DFT results

Q: What does r²SCAN give for a self-supporting film (orientation (0001), thickness 0.7 nm) of Ti (#194) (3-layer slab) (remark: magnetic here, unlike the bulk, perhaps spuriously)?
A: The optimized spacing between layers 1 and 2, counted from the top surface is 2.271 angstrom and the optimized spacing between layers 2 and 3, counted from the top surface is 2.271 angstrom.

Q: What does RPBE//r2SCAN+rVV10 give for the etch step (*N)2SiF2 + HCl(g) → (*N)SiClF2 + *NH (HCl breaking the Si-N back bond; once the site has reacted with 1 HF) on a-Si$_{3}$N$_{4}$ surface model with 4.3 NH$_{2}$ sites and 4.3 NH sites per nm² (Si site, starting coordination 2 F (1.59, 1.61 Å) + 2 N (1.73, 1.75 Å), rupture of the 1.73 Å bond, lateral cell area 1.16 nm²) (remark: not checked against measurements; a proton is already shared or passed in the adsorbed state; one patch of a glass that a learned potential made; one site of one small amorphous model; the surface is metastable, as it has a lower form)?
A: The pre-reaction adsorption energy (negative = favorable) is -0.36 eV.

Q: What does r²SCAN give for the copper interstitial complexed with substitutional indium on the hafnium site in monoclinic HfO$_{2}$ (charge 0, atom: Cu with 5 O at 1.98 to 2.32 Å, 1 In at 2.46 Å and 2 Hf at 2.66 to 2.80 Å, part of the defect)?
A: The ground-state Bader charge of Cu is 0.66 e.

Q: What does HISS give for a substitutional gallium dopant complexed with a substitutional aluminum dopant in Si (total spin moment of 0 μB in the 0 charge state and 1 μB in the -1 charge state) (remark: from an extrapolated curve; such barriers missed their lab check, and real ones can be far lower)?
A: The classical barrier for electron capture at charge state 0 (configuration-coordinate diagram) is 0.07 eV.

Task: estimate the r2SCAN+rVV10 result for Fe_4 on TiN(111):F, with F in all sites of the next N layer (remark: an idealized termination; this method missed its lab check; reactions weren't searched for, so a lower one may exist).
Answer: energy of the surface-bond-breaking configuration relative to the lowest-energy intact configuration -1.94 eV

Q: What does r²SCAN give for a Ga atom (bonded to 4 O; 3.22 Å from the defect) at an O vacancy holding two H (charge 0; as two H on metals; the missing O was bonded to 1 Ga and 3 Zn; nearest metals Zn at 1.7 Å, Zn at 2.0 Å, Ga at 2.3 Å, Zn at 2.9 Å and Ga at 3.2 Å) in amorphous In-Ga-Zn oxide (In:Ga:Zn = 1:3:2) (remark: such values missed their lab check; a learned potential made the glass)?
A: The ⁷¹Ga quadrupole coupling C_Q (eQV_zz/h) is -19.4 MHz and the EFG asymmetry parameter η is 0.44.

Q: What does HSE06 give for an N vacancy in the near-interface region of SiO$_{2}$ on polar-face Al$_{0.25}$Ga$_{0.75}$N (0.7 Å into the Al0.25Ga0.75N from interface 2, the N face, (000-1), of Al0.25Ga0.75N against SiO2, at a site bonded to 1 Al + 2 Ga + 1 Si) (remark: one site in one model; the defect moves or rebonds away from this site; this method missed its lab check)?
A: The isotropic HFCC (29Si) of the atom with the largest spin population, charge state 0 is -679.3 MHz.

Q: What does rev-vdW-DF2 give for the band of the symmetric W-F stretch of F bonded to W (one mode per cell) at the reacting site after the step O-WF5* + H2O → O-WF4(OH)* + HF (earlier: WF6 binds at O-H and loses F as HF) on a-InGaZnO$_{4}$ with 6.9 surface OH sites per nm² (slab model with a cell area of 1.2 nm²) (remark: such values missed their lab check in r2SCAN+rVV10; one small patch, and a learned potential made the glass; the product may have lower forms)?
A: The ν̃_harm is 626 cm^-1.

Task: estimate the PBEsol ΔSCF on r2SCAN geometries result for substitutional oxygen on the phosphorus site complexed with substitutional magnesium on the gallium site in GaP (charge 0, atom: P with 3 Ga at 2.32 to 2.35 Å and 1 Mg at 2.52 Å, 2.5 Å from the defect) (remark: such values missed their lab check, which had only other elements; one k-point can split like atoms by about 0.3 eV).
Answer: P 2p binding energy shift with respect to the pristine bulk -0.50 eV

Q: What does r2SCAN+rVV10//rev-vdW-DF2 give for NiCp(NO) adsorbed on Al-terminated Ni2Al3(10-11) (remark: the same calculation in rev-vdW-DF2 missed its lab check on binding energies; some starts fell apart, so it may be short-lived)?
A: The ΔG of adsorption at 200 °C and a pressure of 10 Pa, harmonic adsorbate model is -2.32 eV, the ΔG of adsorption at 300 °C and a pressure of 10 Pa, harmonic adsorbate model is -2.05 eV and the ΔG of adsorption at 400 °C and a pressure of 10 Pa, harmonic adsorbate model is -1.78 eV.

Task: estimate the HSE06 result for an O vacancy near the interface of Hf$_{0.5}$Zr$_{0.5}$O$_{2}$/SiO$_{2}$ on Si(001) (2.1 Å into the amorphous SiO2 from interface 2, the first interface of SiO2 with Hf0.5Zr0.5O2, at a site bonded to 2 Si, Fermi level at the VBM of Si, against O2 molecules) (remark: one site in one model; includes a wider rearrangement of the stack; not checked against measurements).
Answer: formation energy of the defect with charge q = +2 5.32 eV

Q: What does one-shot HSE06 on r2SCAN+rVV10 orbitals and geometries give for a free-standing (201) film of 8 cation layers cut from antipolar orthorhombic (Pbca) ZrO2 (indexed on a 10.1 × 5.3 × 5.1 Å cell, with 6 H2O taken up on each face per 75 Å² cell) (remark: not checked against measurements; some molecules are loosely bound and turn easily; sensitive to the arrangement of H)?
A: The change in ionization potential relative to the bare film (from the bulk VBM, averaged over both surfaces) is 0.70 eV.

Task: estimate the LAK on r2SCAN geometries result for an O atom (bonded to 3 Ga; 2.84 Å from the defect) at an O vacancy holding one H (charge -1; as H on metal; the missing O was bonded to 2 Ga and 1 Zn; nearest metals Zn at 1.8 Å, Ga at 1.8 Å, Ga at 2.4 Å, Ga at 3.0 Å and Ga at 3.2 Å) in amorphous gallium-zinc oxide (2:1 Ga:Zn) (remark: such values missed their lab check; a learned potential made the glass; it may ionize in a larger cell; metals trap two of the electrons).
Answer: C_Q(¹⁷O) 5.36 MHz

Task: estimate the harmonic transition-state theory on r2SCAN+rVV10//rev-vdW-DF2 result for the dissociation of adsorbed RuOF$_{4}$ into adsorbed RuOF$_{3}$ and F on Si-precovered Ru(0001) (11.8 Si atoms per nm²) (periodic surface cell of 1.02 square nanometres) (remark: the same calculation in rev-vdW-DF2 missed its lab check on clean surfaces' barriers; the surface itself rearranges; an adsorbed state may be short-lived; it may split as it lands; the layer has a lower arrangement that the search missed; may be too fast, as any rise to the separated fragments isn't counted; further bonds break past the saddle).
Answer: decadic logarithm of the forward rate coefficient in s⁻¹ at 200 °C 12.2, decadic logarithm of the forward rate coefficient in s⁻¹ at 300 °C 12.4 and decadic logarithm of the forward rate coefficient in s⁻¹ at 400 °C 12.5

Task: estimate the harmonic transition-state theory on optB88-vdW//rev-vdW-DF2 result for the step HCl* → Cl* + H* on the Si-terminated IrSi(011) surface, axes b < a < c, with a P precoverage of 10.2 nm⁻² (periodic surface cell of 1.57 square nanometres) (remark: the same calculation in rev-vdW-DF2 missed its lab check on clean surfaces' barriers; the surface itself rearranges; the layer rearranges into a higher form than its reference, and a lower one may exist; an adsorbed state may be short-lived).
Answer: log10 of the reverse rate coefficient in s⁻¹ per surface site at 300 °C, for unit coverages of the reacting species 7.5

Q: What does HISS give for a Si vacancy with added 4 H near the interface of pseudomorphic Si0.75Ge0.25 on Si(001) (located in Si, interface 1 at a distance of 3.4 Å) (remark: one site in one model; a nearby site is lower; a lower state of another sort isn't counted; not checked against measurements)?
A: The passivation energy ΔE$_{pass}$ w.r.t. molecular H$_{2}$ at E$_{F}$ − E$_{VBM}$ = E$_{g}$/2 in Si$_{0.75}$Ge$_{0.25}$ (< 0 if exothermic) is -3.93 eV.